First-principles data

| Crystal | Space group | Functional | E_form [eV/atom] |
|---|---|---|---|
| NiO4SiZn | Cmcm, no. 63 | r2SCAN+U | -2.2 |
| Ga2IrZr | Cmcm, no. 63 | r2SCAN | -0.8 |
| Cu14GaZn | Amm2, no. 38 | r2SCAN | 0.0 |
| Ag6Al3Ca2 | R-3c, no. 167 | r2SCAN | -0.3 |
| Al2Ir3V | P4/mmm, no. 123 | r2SCAN | -0.9 |
| Br6InNaTh | P-31c, no. 163 | r2SCAN+rVV10 | -1.6 |
| CuPd5 | C2/m, no. 12 | r2SCAN | 0.0 |
| C18H26K2N2O4S4 | P-1 | r2SCAN+rVV10 | -0.3 |